crystal & space group & case & theory & remark & result \\
\hline
InAl7N8 & Cm & hydrogen-on-nitrogen substitution, ordered alloy, Wyckoff position 4b coordinated by 3 Al and 1 In atoms at 1.92 Å on average, using elemental reservoirs & rev-vdW-DF2 with HSE06 band edges & not checked against measurements & formation energy with Fermi level in mid gap 3.75 eV; most stable charge with Fermi level in mid gap 2 e \\
cubic boron arsenide & - & hydrogen-on-arsenic substitution, μi = μi(pure element) for every species & rev-vdW-DF2 with HSE06 band edges & a lower state may be missing; not checked against measurements & formation energy with Fermi level in mid gap 4.29 eV; most stable charge with Fermi level in mid gap 0.00 e \\
zirconium oxide & Pca21 & copper-on-zirconium substitution, μi = μi(pure element) for every species & r2SCAN with HSE06 band edges & not checked against measurements & formation energy with Fermi level in mid gap 9.44 eV; most stable charge with Fermi level in mid gap -2 e \\
wurtzite aluminum nitride & - & carbon-on-aluminum substitution, μi = μi(pure element) for every species & rev-vdW-DF2 with HSE06 band edges & not checked against measurements & formation energy with Fermi level in mid gap 6.34 eV; most stable charge with Fermi level in mid gap 1 e \\
3C-SiC & F-43m & S on C's site, with the pure elements as reservoirs & r2SCAN with HSE06 band edges & not converged with the cell's size; not checked against measurements & formation energy with Fermi level in mid gap 0.85 eV; most stable charge with Fermi level in mid gap 2 e \\
AlSb & F-43m & interstitial Si, with the pure elements as reservoirs & DFT-HSE06 & a lower state may be missing; not checked against measurements & formation energy with Fermi level in mid gap 3.50 eV; most stable charge with Fermi level in mid gap 1 e; formation energy with Fermi level at valence band top (charge +2) 1.87 eV; formation energy with Fermi level at valence band top (charge +1) 2.63 eV; formation energy with Fermi level at valence band top (charge 0) 3.58 eV; formation energy with Fermi level at valence band top (charge -2) 6.42 eV \\
zinc blende indium(III) phosphide & F-43m & tungsten-on-indium substitution, μi = μi(pure element) for every species & rev-vdW-DF2 with HSE06 band edges & not checked against measurements & formation energy with Fermi level in mid gap 2.25 eV; most stable charge with Fermi level in mid gap 1 e \\
GeSi3 & P-4m2 & niobium-on-silicon substitution, chemically ordered alloy, 2g lattice site, coordination shell of 2 Si and 2 Ge with mean radius 2.38 Å, atoms exchanged with the pure elemental phases & r2SCAN with HSE06 band edges & not checked against measurements & formation energy with Fermi level in mid gap 2.95 eV; most stable charge with Fermi level in mid gap 0.00 e \\
ZnInGaO4 & R3m & Ta on Zn's site, with the pure elements as reservoirs & rev-vdW-DF2 with HSE06 band edges & an unsure finite-size correction; not checked against measurements & formation energy with Fermi level in mid gap -5.50 eV; most stable charge with Fermi level in mid gap 3 e \\
Al7BN8 & Cm & oxygen-on-nitrogen substitution, ordered alloy, Wyckoff position 2a, neighbors: 1 B + 3 Al, mean distance 1.83 Å, elemental reservoirs & DFT-HSE06 & a lower state may be missing; not checked against measurements & formation energy with Fermi level in mid gap -2.93 eV; most stable charge with Fermi level in mid gap 1 e; formation energy with Fermi level at valence band top (charge +1) -5.46 eV \\
B3 aluminium phosphide & - & chlorine at an interstitial site, μi = μi(pure element) for every species & r2SCAN with HSE06 band edges & a lower state may be missing; not checked against measurements & formation energy with Fermi level in mid gap 1.72 eV; most stable charge with Fermi level in mid gap 1 e \\
molybdenite (molybdenum(IV) sulfide) & P63/mmc & nickel-on-molybdenum substitution, μi = μi(pure element) for every species & r2SCAN+rVV10 with HSE06 band edges & a lower state may be missing; not checked against measurements & formation energy with Fermi level in mid gap 4.58 eV; most stable charge with Fermi level in mid gap -1 e \\
magnesia & Fm-3m & platinum at an interstitial site, μi = μi(pure element) for every species & r2SCAN with HSE06 band edges & a lower state may be missing; not checked against measurements & formation energy with Fermi level in mid gap 10.53 eV; most stable charge with Fermi level in mid gap 0.00 e \\
diamond (carbon) & - & substitutional phosphorus, μi = μi(pure element) for every species & DFT-HSE06 & not checked against measurements & formation energy with Fermi level in mid gap 4.86 eV; most stable charge with Fermi level in mid gap 1 e; formation energy with Fermi level at valence band top (charge +1) 2.21 eV; formation energy with Fermi level at valence band top (charge 0) 6.87 eV \\
GaAl7N8 & Cm & chlorine at an interstitial site, ordered structure, atoms exchanged with the bulk elements & r2SCAN with HSE06 band edges & a lower state may be missing; not checked against measurements & formation energy with Fermi level in mid gap 6.75 eV; most stable charge with Fermi level in mid gap 1 e \\
zinc-blende AlAs & F-43m & Zn on Al's site, with the pure elements as reservoirs & r2SCAN with HSE06 band edges & not checked against measurements & formation energy with Fermi level in mid gap 0.89 eV; most stable charge with Fermi level in mid gap -1 e \\